r2SCAN+rVV10 gives an M-phase (P21/c) ZrO2 (-111) film with 6 layers of metal ions and vacuum on both sides (adsorbate-free, 2 Dy substituted for Zr and 1 O removed per 44 Å² cell, Dy at the film center) (remark: not checked against measurements) a solution energy (taking up bixbyite Dy2O3 and giving off monoclinic ZrO2) of 0.680 eV per Dy and a magnitude of the change on doping in the vacuum-level step of 0.39 eV.

r2SCAN on r2SCAN+rVV10 geometries predicts that a C atom (in C4H12NSi; bonded to 3 H and Si) of reacted SiMe2(NMe2)2 (split into C4H12NSi (on Ta) and C2H6N (on Ta)) on bare θ-TaN(0001), ending in Ta (adsorbate coverage of 1.12 per nm²) (remark: the surface is metastable, as it has a lower form; other products may be lower; the hole is probably overscreened in this small cell) has a Bader charge of C (with the core hole, counting its charge) of -1.35 e and an adsorbate's gain of Bader electrons with the core hole (which overstates the charge transfer) of 0.75.

r2SCAN on HSE06 geometries gives the Zn_Ga–Ti_Ga center in beta-gallium oxide (charge +1, spin 1/2, on the Ga site with 4 O at a mean 1.84 Å and the Ga site with 6 O at a mean 2.00 Å, about C1 symmetry, nucleus: Ga with 4 O at 1.81 to 1.91 Å, 1.91 Å from the atom with the most spin) a quadrupole coupling eQVzz/h of ⁶⁹Ga of 27.6 MHz and a net spin on the atom (in its Voronoi cell) of -0.006 electrons.

HSE06 + transition-state theory with r2SCAN prefactors predicts that a-In-Ga-O (In:Ga = 2:1) containing an H_i defect (averaged over sites) (remark: a learned potential made the glass; not checked against measurements; in r2SCAN it would probably ionise first at some sites; leaves out hops that are too fast for the theory, which lowers the mean) has a log10 of the lowest-barrier hop's rate per second (charge -1, H moves among the metals, at 400 °C) of 7.2.

LDA on r2SCAN+rVV10 geometries predicts that a ferroelectric Pca2_1 Hf0.5Zr0.5O2(001) film sandwiched between Ta-terminated TaN(111) electrodes under short-circuit conditions (8 cation planes thick, ordered alloy, rock-salt TaN strained to fit the film, abrupt single-domain model, polarization counted from cubic fluorite, with 1/2 O removed and 1/2 F added for each outermost cation at its top interface, polarized toward the top interface) (remark: not checked against measurements; an electrode reconstructed; an electrode reconstructed in the reference capacitor; includes any change in the interface's reconstruction) has an energy change from the stoichiometric interface (relative to O2 and F2 at 0 K, uncorrected) of 0.39 eV per O replaced.

r2SCAN+rVV10 gives the band of the antisymmetric Ru-N stretch of NH2 bonded to two Ru (2 modes per cell) at the reacting site after the step N2H4 → NH2* + NH2* (N2H4 dissociates at its N-N bond) on pristine Ru(0001) slab (in-plane cell area of 1.0 nm²) (remark: the product may have lower forms) a mean length of the stretching bonds of 2.114 Å and a Cartesian force constant between the bond's two atoms (along the bond) of 6.9 eV/Å².

DD-PBE0 on HSE06 geometries gives Cl on O's site next to Mg on Zr's site in monoclinic ZrO2 (P21/c) (charge 0, spin 1/2, on the O site with 3 Zr at a mean 2.09 Å, about C1 symmetry, nucleus: O with 3 Zr at 2.06 to 2.17 Å, 2.56 Å from the atom with the most spin) (remark: this charge is never the stable one; the sign means little, as η is near 1) a quadrupole coupling eQVzz/h of ¹⁷O of 1.05 MHz.

r²SCAN predicts that the point defect Zn_Si in 4H-silicon carbide (P63mc, No. 186) (Si(h) site, total magnetization 1 μ_B (q = -1) and 0 μ_B (q = -2)) (remark: this method missed its lab check) has a transition level above valence band (-1/-2) of 0.98 eV and a transition level below conduction band (-1/-2) of 1.62 eV.

RPBE-D3//r2SCAN+rVV10 predicts that Ti(NMe2)4 adsorbed on bare β-Si3N4(0001) (0.67 intact molecules per nm²) (remark: not checked against measurements; the surface is metastable, as it has a lower form; at best metastable, as a reacted form is lower in r2SCAN+rVV10) has an adsorption energy (negative if bound) of -5.01 eV.

PBEsol on HSE06 geometries predicts that the point defect Rh_Ti in tetragonal strontium titanate (I4/mcm, No. 140) (charge 0, spin 1/2, about C1 symmetry, nucleus: Rh with 6 O at 1.93 to 2.01 Å, part of the defect and with the most spin) (remark: some of the distortion may be the host's own) has a net spin on the atom (in its Voronoi cell) of 0.533 electrons.

RPBE//r2SCAN+rVV10 predicts that the etch step (*Si)2(*SiCl)SiCl → the surface without it + SiCl2(g) (SiCl2 leaving, with its neighbour's Cl; doped with As; As in place of a subsurface Si, two bonds from the site) on Cl-Si(100) surface (2×1, 1 Cl on each dimer atom) (simulation cell of 1.18 nm²) (remark: r2SCAN+rVV10 missed its lab check on desorption; a state is metallic, and so sensitive to the k-mesh; for the first to leave a perfect terrace; for very heavy doping, and the dopant's effect is uncertain by about 0.1 eV) has a reaction energy (to the separated products) of 3.39 eV.

PBE0-D3(BJ)/SMD//B3LYP-D4 gives the aqueous cleavage of the Si-O bond of SiF-O at a corner of the prism Si6O9, on the edge between its two triangles, whose other corners bear H (a cluster model of SiO2) by OH⁻ (with 3 extra explicit water molecules and 1 M etchant, via an associative route) (remark: this method missed its lab check) a Gibbs energy barrier at 25 °C (largest rise from the reactants or any minimum reached first) of 50.2 kJ/mol and a log10 of the Eyring rate per bond in s⁻¹ (25 °C, 1 mol/L of etchant) of 4.0.

ωB97M-V/C-PCM//B3LYP-D4 gives Ge–Ge bond breaking in GeH2(OH)–GeH3 by hydrolysis under acid (H3O⁺) in aqueous medium, a molecular model of germanium (with 3 extra water molecules treated explicitly, 1 mol L⁻¹ etchant, direct pathway involving no adduct) (remark: this method missed its lab check; probably too high, as the hydronium must stay beside the bond) a Gibbs energy of the reactant complex relative to the separated reactants (25 °C) of 24.5 kJ/mol, a Gibbs energy of the transition state relative to the separated reactants (Ge-O forms, Ge-Ge breaks and H transfer, 25 °C) of 199.1 kJ/mol and a Gibbs energy of the product complex relative to the separated reactants (25 °C) of 36.3 kJ/mol.

RPBE predicts that Mn_6 cluster on the clean RuAl(110) surface (adsorbed without reacting with the surface) (remark: the same calculation in r2SCAN+rVV10 missed its lab check) has an energy of the heaped or upright form less the flat-lying form of 1.12 eV.

transition-state theory on r2SCAN+rVV10 predicts that the reaction GaCl3(g) → GaCl2* + Cl* (dissociative adsorption; GaCl2 goes to the As atom and Cl to the Ga atom) at two bonded surface atoms (bare Ga and bare As) on clean GaAs(110) surface (A = 1.35 nm² per surface cell) (remark: this method missed its lab check on barriers) has a log10 of the rate constant of crossing the barrier in s⁻¹ (from the adsorbed state, 400 °C) of 6.8, a log10 of the rate constant of crossing the barrier in s⁻¹ (from the adsorbed state, 550 °C) of 7.9 and a log10 of the rate constant of crossing the barrier in s⁻¹ (from the adsorbed state, 700 °C) of 8.7.

PBEsol ΔSCF on r2SCAN+rVV10 geometries predicts that an F atom (in a molecule with no bond to the surface; bonded to I; F-I 1.83 Å) of intact adsorbed IF5 on α-cristobalite SiO2(101) surface with 4.9 single silanol groups per nm² (adsorbate coverage of 0.61 per nm²) (remark: its lab check passed, but had no case like this; less sure, as electrons probably drifted into a level that the hole pulls down) has a core-level F 1s binding energy (from the vacuum level of the adsorbate-free surface, calibrated to one measured line) of 692.53 eV.

harmonic transition-state theory on r2SCAN+rVV10//rev-vdW-DF2 predicts that the decomposition of AlH(CH3)2* to Al(CH3)2* + H* on the Al/Ir termination of IrAl(110) in the presence of preadsorbed aluminum (3.9 atoms/nm²) (in-plane cell area 1.02 nm²) (remark: the same calculation in rev-vdW-DF2 missed its lab check on clean surfaces' barriers; it may split as it lands; no saddle was found on the path) has a log10 of the forward rate constant in s⁻¹ (200 °C) of 10.5, a log10 of the forward rate constant in s⁻¹ (300 °C) of 11.2 and a log10 of the forward rate constant in s⁻¹ (400 °C) of 11.8.

LAK ΔSCF on r2SCAN geometries predicts that an O atom (neighbours Ga at 1.93 Å (which has 4 O), In at 2.04 Å (4 O), In at 2.22 Å (5 O), Zn at 2.23 Å (5 O); 2.28 Å from the defect) at an O vacancy holding one H (charge -1; as H on metal; the missing O was bonded to 1 In, 2 Ga and 1 Zn; nearest metals Ga at 1.8 Å, Ga at 2.2 Å, In at 2.5 Å, Ga at 3.0 Å and Zn at 3.2 Å) in a-InGaZnO (In:Ga:Zn = 3:2:1) (remark: not checked against measurements; a learned potential made the glass; it may ionize in a larger cell; metals trap two of the electrons, and in HSE06 such forms are almost never as stable as charge +1; includes a lasting rearrangement of the glass; without the cell's charged background, about 0.2 eV higher per unit of positive charge) has a core-level O 1s binding-energy shift (relative to its element's mean in the defect-free film) of -0.55 eV.

ωB97X-D3(BJ) gives the gas-phase HfI4 + SiH2Cl2 silylation product complex before separation into Hf(SiHCl2)I3 and HI (2S+1 = 1) a H-I distance (bond that the reaction forms) of 1.61 Å and a H-I Mayer bond order (bond that the reaction forms) of 0.95.

RPBE gives diffusion of the pair of substitutional S and a vacancy on Al sites along the coincidence interface of Al3Sc(111) with N-terminated WC-type TaN(0001) (1:4 supercell match, relative rotation 0°, with the strain (-1.6% and -1.6%) applied to TaN) (remark: the same calculation in r2SCAN missed its lab check; an idealized interface; a lower path may exist) a migration barrier (along [10-1]) of 1.37 eV, a migration barrier (along [-12-1]) of 1.37 eV, a migration barrier in the easiest direction minus the bulk's of 0.14 eV and a migration barrier in the easiest direction minus the bulk's, plus the segregation energy of -1.00 eV.

r2SCAN-D4//ωB97X-D3(BJ) gives the reactant complex of the gas-phase addition MoO2Br2 + SiH3N(CH3)2 → MoO(N(CH3)2)(SiH3O)Br2 (singlet) (remark: not checked against measurements) an enthalpy at 298 K relative to the separated reactants of -49.0 kJ/mol.

r2SCAN+rVV10 gives the reaction O-H* + Al2Me6 → O-Al2Me5* + CH4 (first ligand exchange) on hydroxylated α-Al2O3(0001) surface with 15.3 nm⁻² of bridging OH (in-plane supercell area of 1.37 nm²) (remark: not checked against measurements) a reaction energy (from the separated reactants to the separated products) of -2.23 eV, a reaction energy (from the separated reactants to the separated products, at the best site found) of -2.37 eV, a reaction energy (from the separated reactants to the adsorbed products, before desorption) of -2.47 eV and a desorption energy of the gaseous product of 0.24 eV.

r²SCAN predicts that an O atom (bonded to 2 Ga and 2 Zn at 1.83 to 2.36 Å) in a-InGaZnO (In:Ga:Zn = 1:2:1) (no defects, quench #7) (remark: such values missed their lab check; a learned potential made the glass; the sign means little, as η is near 1) has a quadrupole coupling C_Q of ¹⁷O of 3.62 MHz and a field-gradient asymmetry η of 0.91.

harmonic transition-state theory on rev-vdW-DF2 gives the reaction ZrF3* → ZrF2* + F* on Al-terminated D023-ZrAl3(110) (remark: this method missed its lab check on barriers) a log10 of the forward rate constant in s⁻¹ (200 °C) of 5.7, a log10 of the forward rate constant in s⁻¹ (300 °C) of 7.0, a log10 of the forward rate constant in s⁻¹ (400 °C) of 7.9 and a log10 of the backward rate constant in s⁻¹ (300 °C, per site at unit coverages) of 6.5.